DFT results

- the reaction Al(CH3)I2* → AlI2* + CH3* on Mo(321): harmonic transition-state theory on r²SCAN+rVV10//rev-vdW-DF2 (remark: the same calculation in rev-vdW-DF2 missed its lab check on barriers; a bond is so stretched that an adsorbate may be little more than its pieces; only an estimate, as no saddle converged; a reactant or product has no intact minimum) log10 of the reverse reaction rate per site in s⁻¹ at unit coverages and 300 °C 4.0
- reaction Mo(N(CH3)2)(NH3)* → Mo(N(CH3)2)* + NH3* on Mo/N-terminated β-Mo2N(001): harmonic transition-state theory on optB88-vdW//rev-vdW-DF2 (remark: the same calculation in rev-vdW-DF2 missed its lab check on barriers; the program warned about an electronic state) log10 of the reverse reaction rate per site in s⁻¹ at unit coverages and 300 °C 7.2
- dissociation of adsorbed CH3NH2 into CH3NH* and H* on Al-terminated Al3Ta(110): harmonic transition-state theory on rev-vdW-DF2 (remark: this method missed its lab check on barriers; a lower minimum than the products' lies just after the saddle) log10 of the reverse reaction rate per site in s⁻¹ at unit coverages and 300 °C 2.2
- reaction Ni(tmeda)(C2H4)Cl* → Ni(tmeda)Cl* + C2H4* on Al/Ni-terminated NiAl(110), tmeda: tetramethylethylenediamine: harmonic transition-state theory on RPBE//rev-vdW-DF2 (remark: only an estimate, as no saddle converged) log10 of the reverse reaction rate per site in s⁻¹ at unit coverages and 300 °C 9.2